Calculated properties

crystal, symmetry, functional, remark, result
In2ScYN4, R3m, DFT (LDA), -, hole effective mass m_h* harmonically averaged over directions 0.419 m0
CdMgGe2P4, I-4, r2SCAN+rVV10, -, hole effective mass m_h* harmonically averaged over directions 0.285 m0
Ca4H6BrCl, C2/m, optB88-vdW, -, hole effective mass m_h* harmonically averaged over directions 0.263 m0
Sr3SeO6, R-3, DFT (PBEsol), -, hole effective mass m_h* harmonically averaged over directions 2.185 m0; G_VRH 35.32 GPa; Young's modulus (Voigt–Reuss–Hill average) 95.90 GPa; elastic tensor component C11 182.9 GPa; elastic tensor component C12 82.90 GPa
stannite ZnAg2SiS4, -, DFT (r2SCAN), -, hole effective mass m_h* harmonically averaged over directions 1.088 m0
Mg3Hg2Se5, I-4m2, HLE17, -, hole effective mass m_h* harmonically averaged over directions 0.547 m0
CsRbSn2O3, C2, TM, -, hole effective mass m_h* harmonically averaged over directions 0.316 m0
ordered CdS0.75Te0.25, P-4m2, PBEsol+D3, doubtful, hole effective mass m_h* harmonically averaged over directions 0.247 m0
ScPS2Se2, C2, r2SCAN+D3(BJ), -, hole effective mass m_h* harmonically averaged over directions 1.226 m0
Mg3Sn2Se5, R-3m, DFT (PBEsol), -, hole effective mass m_h* harmonically averaged over directions 0.266 m0
Cd3SSeTe, P3m1, DFT (r2SCAN), -, hole effective mass m_h* harmonically averaged over directions 0.244 m0
Sn3S4Se2, P3m1, r2SCAN+rVV10, -, hole effective mass m_h* harmonically averaged over directions 0.619 m0
AlTlLi2Se4, I-4, DFT (PBEsol), -, hole effective mass m_h* harmonically averaged over directions 0.481 m0; G_VRH 13.97 GPa; Young's modulus (Voigt–Reuss–Hill average) 36.90 GPa; elastic tensor component C11 44.88 GPa; elastic tensor component C12 25.49 GPa
MgPb6Se7, I4/mmm, DFT (r2SCAN), -, hole effective mass m_h* harmonically averaged over directions 0.250 m0
SrBa2O3, P-3m1, DFT (LDA), -, hole effective mass m_h* harmonically averaged over directions 1.384 m0; G_VRH 46.02 GPa; Young's modulus (Voigt–Reuss–Hill average) 118.1 GPa; elastic tensor component C11 146.7 GPa; elastic tensor component C12 58.14 GPa
GeSeSO8, Cm, MGGAC, doubtful, hole effective mass m_h* harmonically averaged over directions 3.907 m0
Al2MgGeN4, I-42m, AM05, doubtful, hole effective mass m_h* harmonically averaged over directions 0.700 m0
CdAgKSeS, P-1, r2SCAN+D4, -, hole effective mass m_h* harmonically averaged over directions 0.953 m0
InAlSi2O7, C2, r2SCAN-L, -, hole effective mass m_h* harmonically averaged over directions 2.420 m0; mixing energy relative to In2Si2O7 and Al2Si2O7 in the C2/m structure -8.657 meV per atom
ScAsS3, R3c, DFT (r2SCAN), -, hole effective mass m_h* harmonically averaged over directions 1.167 m0
Sr2HFCl2, P-4m2, DFT (PBEsol), doubtful, hole effective mass m_h* harmonically averaged over directions 1.769 m0
RbKH2I4, I422, r2SCAN+D3(BJ)-ATM, -, hole effective mass m_h* harmonically averaged over directions 0.822 m0; maximum zone-centre vibrational frequency of the computational cell 773.4 1/cm; mixing energy relative to RbHI2 and KHI2 in the I4/mcm structure 2.481 meV per atom
CuAu2PS4, I-4, DFT (PBEsol), doubtful: the gap is so narrow that the bands may be inverted, hole effective mass m_h* harmonically averaged over directions 0.680 m0
ZnK2MgF6, Fm-3m, GAM, doubtful, hole effective mass m_h* harmonically averaged over directions 2.856 m0